Simulation summary

Formula	System	Functional	Remark	Result
Sn at the Σ5 symmetric tilt grain boundary on the (310) plane with [001] tilt axis in fcc Ir	one solute atom per 0.94 nm²	PBEsol	only its sign in r2SCAN was checked against measurements	change in Griffith work of interfacial separation per solute atom (Rice-Wang, negative if embrittling), solute kept at the site where cleavage finds it -1.17 eV
Au at the Σ13 symmetric tilt grain boundary of bcc Mo with boundary plane (510) and tilt axis [001]	one solute atom per 0.76 nm²	r2SCAN	only its sign was checked against measurements	Δ(2γ_int) per solute atom in the Rice-Wang model, solute at its most stable site on either fracture surface (negative = embrittling) -1.36 eV; Δ(2γ_int), solute at its most stable site on either fracture surface -0.29 J/m²
interstitial C at the Σ5 symmetric tilt grain boundary (210)[001] in NiSi₂ with the fluorite (CaF2) structure	one solute atom per 1.30 nm²	PBEsol	not checked against measurements; may depend strongly on the coverage; the cut leaves faces that lie above the crystal's plain ones	Δ(2γ_int) per solute atom in the Rice-Wang model, solute at its most stable site on either fracture surface (negative = embrittling) 0.17 eV
hcp Ru (101̄2)[12̄10] symmetric tilt grain boundary containing Sb	one solute atom per 0.69 nm²	r2SCAN	only its sign was checked against measurements	Δ(2γ_int) per solute atom in the Rice-Wang model, solute at its most stable site on either fracture surface (negative = embrittling) -3.18 eV; Δ(2γ_int), solute at its most stable site on either fracture surface -0.74 J/m²